DFT results

- an extra Ge atom in hydrogenated amorphous silicon carbonitride (SiCN:H) with 39% H, charge +2, Fermi level at mid-gap, mean over cells' lowest sites: HSE06 on r2SCAN geometries (remark: not checked against measurements; the glass is a bond-switching model) solution energy referenced to the isolated Ge atom -0.16 eV